## N2H4(ads) → NH2NH(ads) + H(ads) on Ru(0001) at a CH2CHCH2 precoverage of 2.9 nm⁻², surface cell area 1.02 nm²
rev-vdW-DF2 results
remark: this method missed its lab check on clean surfaces' barriers
activation barrier from the adsorbed reactant: 0.73 eV
reverse activation barrier from the separately adsorbed products: 1.59 eV
energy of the transition state less that on the clean surface, both relative to the gas: 0.47 eV

## the gas-phase addition MoO2Br2 + SiCl(CH3)3 → MoO(Si(CH3)3(O))Br2Cl
transition-state theory with Eckart tunneling on ωB97M-V//ωB97X-D3(BJ) results
remark: not checked against measurements; may be far slower at low pressure
log10 of the reaction probability per collision (100 °C, high-pressure limit): -18.6
log10 of the reaction probability per collision (200 °C, high-pressure limit): -16.0
log10 of the reaction probability per collision (300 °C, high-pressure limit): -14.3
log10 of the reaction probability per collision (400 °C, high-pressure limit): -13.1

## w-aluminum nitride, complex formed by a vacancy on the Al sublattice and Al-site Ga (V_Al–Ga_Al), charge -1, spin 1, about C1 symmetry, nucleus: N with 2 Al at 1.86 Å and 1 Ga at 1.92 Å, 3.53 Å from the atom with the most spin
HSE06 hybrid DFT results
isotropic ¹⁴N hyperfine coupling a: 16.7 MHz
axial ¹⁴N hyperfine coupling b (A∥ = a + 2b): 18.4 MHz
quadrupole coupling eQVzz/h of ¹⁴N: 4.91 MHz
field-gradient asymmetry η: 0.29
net spin on the atom (in its Voronoi cell): 0.805 electrons
net s spin on the atom (in its PAW sphere): 0.022 electrons

## clean wurtzite ZnO(10-10), surface O atom (bonded to 3 Zn, and to Mo of the adsorbate; 0.1 Å above the adsorbate-free surface's top heavy atom) beside intact adsorbed MoO2Cl2, areal coverage of 0.75 per square nanometer
r2SCAN ΔSCF on r2SCAN+rVV10 geometries results
remark: its lab check passed, but had no case like this; partly dissociated, with a bond stretched by over 18%; at best metastable, as a reacted form is lower
core-level O 1s binding energy (from the vacuum level of the adsorbate-free surface, calibrated to one measured line): 536.42 eV
core-level O 1s binding-energy shift (relative to the substrate's own line): 0.96 eV
initial-state part of the O 1s shift (relative to the substrate's own line): 1.01 eV
final-state (screening) part of the O 1s shift (relative to the substrate's own line): -0.05 eV

## bare Al(111) substrate, ordered monolayer of the carboxylic acid C3H6O2 (R-COOH → RCOO* + ½ H2, R = ethyl), grafting density 4.15 molecules/nm², 2 per simulation cell
optB88-vdW on rev-vdW-DF2 geometries results
remark: not checked against measurements; noisy by about 0.05 eV
work function of the uncoated surface: 4.21 eV

## monoclinic ZrO2 [P21/c], N on O's site next to Ti on Zr's site, charge 0, spin 1/2, on the O site with 3 Zr at a mean 2.09 Å, about C1 symmetry, nucleus: Zr with 6 O at 2.03 to 2.28 Å and 1 N at 2.24 Å, 2.24 Å from the atom with the most spin
DD-PBE0 on HSE06 geometries results
remark: this charge is never the stable one
net spin on the atom (in its Voronoi cell): -0.007 electrons

## Si–P rupture in SiF3–PH2 by HF2⁻ in aqueous medium (cluster model, Si:P), plus 3 explicit H2O, etchant conc. 1 M, proceeding associatively
PBE0-D3(BJ)/SMD//B3LYP-D4 results
remark: this method missed its lab check
Gibbs energy of the reactant complex relative to the separated reactants (25 °C): 34.5 kJ/mol
Gibbs energy of the first intermediate relative to the separated reactants (adduct, 25 °C): -13.8 kJ/mol
Gibbs energy of the second transition state relative to the separated reactants (Si-F forms and H transfer, 25 °C): 12.7 kJ/mol
Gibbs energy of the second intermediate relative to the separated reactants (adduct, 25 °C): -5.4 kJ/mol
Gibbs energy of the third transition state relative to the separated reactants (2 H transfers, 25 °C): -2.6 kJ/mol
Gibbs energy of the third intermediate relative to the separated reactants (adduct, 25 °C): -80.5 kJ/mol

## Ge(111), with one H on each top Ge atom, etch step (*Ge)2Ge(OH)2 + H2O(g) → (*Ge)Ge(OH)3 + *GeH (H2O breaking the Ge-Ge back bond; once the site has reacted with 1 H2O), 1.25 nm² cell
rev-vdW-DF2//r2SCAN+rVV10 results
remark: not checked against measurements
adsorption energy before reaction (negative if bound): -0.47 eV
reaction energy (from the separated reactants to the product): 0.29 eV

## rutile GeO2 [P42/mnm], As on Ge's site, charge 0, spin 1/2, about D2h symmetry, nucleus: O with 3 Ge at 1.87 to 1.91 Å, 4.42 Å from the atom with the most spin, mean of 8 alike
r2SCAN on HSE06 geometries results
remark: this charge is never the stable one; in a test radical the isotropic part was over 25% off the all-electron value
isotropic ¹⁷O hyperfine coupling a: -10.0 MHz
axial ¹⁷O hyperfine coupling b (A∥ = a + 2b): -0.89 MHz

## non-crystalline HfAl2O5, one N2 molecule, at one cell's bottleneck, in a ring of 3 Al, 2 Hf and 5 O atoms, centred 1.62 Å from the nearest atom of the undisturbed glass, closest contact N to O 2.20 Å, at the transition state
r2SCAN+rVV10 results
remark: a learned potential made the glass; bonds of the glass change; for the intact gas, which may also react with the glass
harmonic wavenumber of the guest with the glass held still (highest mode): 2240 cm-1
harmonic wavenumber of the guest with the glass held still (2nd highest mode): 430 cm-1
harmonic wavenumber of the guest with the glass held still (3rd highest mode): 380 cm-1
harmonic wavenumber of the guest with the glass held still (4th highest mode): 320 cm-1
harmonic wavenumber of the guest with the glass held still (5th highest mode): 290 cm-1

## cubic BAs, substitutional zinc impurity at the boron site, lowest-energy configuration for each charge state
HSE06 hybrid DFT results
remark: not checked against measurements
relaxation volume (charge 0): 14.6 Å³
slope of the formation energy with tensile biaxial strain in the (001) plane (charge 0): -203 meV/%
slope of the formation energy with tensile strain under uniaxial stress along [110] (charge 0, minimum over orientations): -127 meV/%
slope of the formation energy with tensile strain under uniaxial stress along [110] (charge 0, maximum over orientations): -72 meV/%

## CF3CHCHC(CF3)O* → CF3CCHC(CF3)O* + H* on Al/Cu-terminated θ-CuAl2(101)
optB88-vdW//rev-vdW-DF2 results
remark: the same calculation in rev-vdW-DF2 missed its lab check
energy of the transition state relative to the gas-phase reactant: -1.04 eV

## added Au atom in a-TiB2, largest-void insertion with ionic relaxation, mean of the per-site values
PBEsol on r2SCAN geometries results
remark: not checked against measurements; a learned potential made the glass; the glass settled further at some sites
solution energy (against bulk Au): 0.64 eV

## reaction Al(CH3CH(CH2)CH3)3* → Al(CH3CH(CH2)CH3)2* + CH3CH(CH2)CH3* on Al/Sc-terminated Al3Sc(111) precovered with 10.3 Sc per nm², surface cell area 2.03 nm²
RPBE//rev-vdW-DF2 results
remark: the surface itself rearranges; no saddle was found on the path
energy of the proposed path's top above the adsorbed reactant: 0.17 eV
energy of the proposed path's top relative to the gas-phase reactant: -1.43 eV
energy of the proposed path's top less that on the clean surface, both relative to the gas: -2.11 eV

## the reaction HCOOH* → COOH* + H* on Ir(111) precovered with 1.9 hfac per nm², 1.61 nm² cell, hfac: hexafluoroacetylacetonate
harmonic transition-state theory on RPBE//rev-vdW-DF2 results
log10 of the backward rate constant in s⁻¹ (300 °C, per site at unit coverages): 5.3

## SiO2-on-silicon system with (001) substrate orientation, Si dangling bond (backed by three Si, a centre of the Pb family) (charge 0; spin moment 1 μB; 1.0 Å into the Si from the interface; nearest its centre are Si at 0.0 Å, Si at 2.3 Å and Si at 2.4 Å) in a stack
PBEsol on HSE06 geometries results
remark: atoms' shifts narrowly missed their lab check; one small model of the interface
initial-state Si 2p binding-energy shift caused by the defect (one atom 0.0 Å from the defect's centre): 0.19 eV
initial-state Si 2p binding-energy shift caused by the defect (one atom 2.3 Å from the defect's centre): 0.02 eV
initial-state Si 2p binding-energy shift caused by the defect (mean over 2 atoms 2.4 Å from the defect's centre): 0.04 eV
initial-state O 1s binding-energy shift caused by the defect (one atom 3.3 Å from the defect's centre): 0.00 eV
initial-state O 1s binding-energy shift caused by the defect (mean over 2 atoms 3.4 Å from the defect's centre): 0.01 eV
initial-state Si 2p binding-energy shift caused by the defect (mean over 4 atoms 3.8 Å from the defect's centre): 0.01 eV

## hydroxylated anatase TiO2(001) surface (4.7 terminal OH/nm²), Cl atom (bonded to Mo, and to Ti of the surface) of intact adsorbed MoO2Cl2, areal coverage of 0.78 per square nanometer
r2SCAN ΔSCF on r2SCAN+rVV10 geometries results
remark: not checked against measurements; the real surface's full reconstruction is left out
core-level Cl 2p3/2 binding-energy shift (relative to Cl bonded to Mo in gaseous MoO2Cl2): -1.90 eV
initial-state part of the Cl 2p3/2 shift (relative to Cl bonded to Mo in gaseous MoO2Cl2): -0.45 eV
final-state (screening) part of the Cl 2p3/2 shift (relative to Cl bonded to Mo in gaseous MoO2Cl2): -1.45 eV

## amorphous In-Ga-Zn oxide (In:Ga:Zn = 3:2:1), Ga atom (bonded to 4 O at 1.82 to 1.92 Å), defect-free, quenched sample 7
LAK on r2SCAN geometries results
remark: such values missed their lab check; a learned potential made the glass
quadrupole coupling C_Q of ⁷¹Ga: 20.5 MHz

## reaction SiH3N(CH3)2* → N(CH3)2* + SiH3* on Si-terminated TaSi2(10-12) precovered with 3.9 N(CH3)2 per nm², surface cell area 1.53 nm²
rev-vdW-DF2 results
remark: this method missed its lab check on clean surfaces' barriers; an adsorbed state may be short-lived; it may split as it lands; the barrier may be far too high, as the path may not begin at the reactant's lowest pose; the layer rearranges into a higher form than its reference, and a lower one may exist; a lower path, on which other bonds change too, may exist
activation barrier from the adsorbed reactant: 1.13 eV

## amorphous oxide with a metal composition of In:Ga:Zn = 1:1:4, O atom (bonded to 2 Ga and 1 Zn; 3.97 Å from the defect) at an O vacancy (charge 0; the missing O was bonded to 3 Zn; nearest metals Zn at 1.6 Å, Zn at 1.7 Å, Zn at 2.1 Å, Zn at 3.0 Å and Zn at 3.0 Å)
r2SCAN meta-GGA results
remark: not checked against measurements; a learned potential made the glass; with the core hole its sign may differ
initial-state O 1s binding-energy shift (relative to its element's mean in the defect-free film): 0.37 eV
initial-state O 1s binding-energy shift (relative to the same atom without the defect): 0.03 eV

## amorphous HfO2 bearing 6.7 fluorine atoms per square nanometer, F atom (bonded to W, and to Hf of the surface; one of 3 alike) of intact adsorbed WF6, areal coverage of 0.84 per square nanometer
r2SCAN ΔSCF on r2SCAN+rVV10 geometries results
remark: not checked against measurements; one small patch, and a learned potential made the glass; the surface is metastable, as it has a lower form; a bond of the surface opens
core-level F 1s binding-energy shift (relative to F bonded to W in gaseous WF6): -2.49 eV
initial-state part of the F 1s shift (relative to F bonded to W in gaseous WF6): -1.24 eV
final-state (screening) part of the F 1s shift (relative to F bonded to W in gaseous WF6): -1.25 eV

## amorphous oxide with a metal composition of In:Ga:Zn = 10:1:1, O vacancy holding one H (charge 0; as H on metal; the missing O was bonded to 4 In; nearest metals In at 1.9 Å, In at 2.0 Å, In at 2.5 Å, In at 2.9 Å and In at 4.1 Å)
HSE06 on r2SCAN geometries results
remark: not checked against measurements; a learned potential made the glass; it may ionize in a larger cell; this form is never the stable one in HSE06
standard deviation of the whole ESR pattern from In, Ga and H hyperfine splittings: 267.1 mT
standard deviation of the whole ESR pattern from In, Ga and H hyperfine splittings (without the nucleus that adds most): 192.1 mT
participation ratio of the spin (as a share of a cell of about 180 atoms): 0.055

## Pca2₁ Hf0.5Zr0.5O2 with Y on 6.25% and W on 3.12% of the cation sites, fully relaxed, single Zr15Hf14Y2WO64 SQS
GGA-PBEsol results
mean static permittivity (at fixed strain): 25.1
static permittivity along the long axis a (at fixed strain): 21.9
static permittivity along b (at fixed strain): 27.9
static permittivity along the polar axis c (at fixed strain): 25.5

## HNMe2 adsorbed on Si(100)-(2×1), with one Br on each dimer atom, molecular adsorbate, areal density 0.85 nm⁻²
r2SCAN+rVV10 results
net Bader charge on the adsorbate: 0.00 e
vacuum level shift on adsorption: -0.03 eV

## α-cristobalite SiO2(101) with a single-silanol density of 4.9 nm⁻², band of the O-H stretch of OH bonded to Hf (the 2nd highest in wavenumber of 3 such; one mode per cell) at the reacting site after the step O-Hf(C5H5)(OH)2* + H2O → O-Hf(OH)3* + CpH (earlier: HfCp(NMe2)3 binds at O-H and loses NMe2 as HNMe2, then H2O replaces the grafted group's NMe2 with OH, releasing HNMe2 (twice)), cell area 1.6 nm²
r2SCAN+rVV10 results
remark: the product may have lower forms
mean length of the stretching bonds: 0.958 Å
Cartesian force constant between the bond's two atoms (along the bond): 51.5 eV/Å²

## aqueous-phase Sn–O bond scission by HF + H3O⁺ in the SnO model cluster Sn(OH)-OSnOH, via initial addition of the incoming ligand to the metal, 1 M etchant as a preformed complex, 3 added explicit waters
ωB97M-V/C-PCM//B3LYP-D4 results
remark: this method missed its lab check; no saddle was found, so a constrained structure stands in for it; includes the metal's uptake of water; the metal may hold too few waters; forms with a further bridge, which can be much lower, were left out
Gibbs energy of the second transition state relative to the separated reactants (Sn-O breaks, 25 °C): -137.2 kJ/mol

## added Ir atom in a-HfAl2O5, charge state -1, EF at midgap, averaged over the lowest-energy site of each cell
r2SCAN meta-GGA results
remark: not checked against measurements; a learned potential made the glass; the glass settled further in some cells
solution energy (against bulk Ir): 4.03 eV
solution energy (against a free Ir atom): -3.08 eV

## MnCl2 (10-14), reaction MnI* + Cl* + HI(g) → MnI2* + HCl(g) at a top Mn atom (originally bonded to 5 Cl), 1.58 nm² surface cell
rev-vdW-DF2//r2SCAN+rVV10 results
remark: not checked against measurements
reaction energy of the ligand's uptake: -0.09 eV

## SiCl3CH3(ads) → CH3(ads) + SiCl3(ads) on mixed-terminated (Co/Si) CoSi2(110)
r2SCAN+rVV10//rev-vdW-DF2 results
remark: not checked against measurements
reaction energy (each species adsorbed separately): -0.53 eV

## [Zr(C6H5O7)(OH)2(H2O)2]⁻(aq), capped octahedral, singlet, ligand bound by 1 alcohol O and 2 carboxyl O, protonated at carboxyl O; ligand, in any protonation state: citrate
B3LYP-D4/C-PCM with no outer waters results
O-H bond length of the most positive H: 0.971 Å
zero-point energy: 503.3 kJ/mol
coordination number of Zr: 7

## the aqueous reaction HCl + Sn(OH)3(OSnF2(OH)) → SnF2Cl(OH) + Sn(OH)4, undissociated molecules at 1 mol/L in pure water, no explicit solvent
LC-ωPBE-D3(BJ)/SMD//B3LYP-D4 results
remark: checked against only a few measurements
Gibbs energy of reaction at 25 °C: -56.6 kJ/mol

## the reaction Mo((CH3)3CN)2(N(CH3)2)2* → Mo((CH3)3CN)2(CH3NCH2)(N(CH3)2)* + H* on Mo(110) precovered with 5.7 CH3 per nm², 1.75 nm² cell
RPBE//rev-vdW-DF2 results
remark: getting through the layer probably has a higher barrier
energy of the transition state relative to the gas-phase reactant: 5.44 eV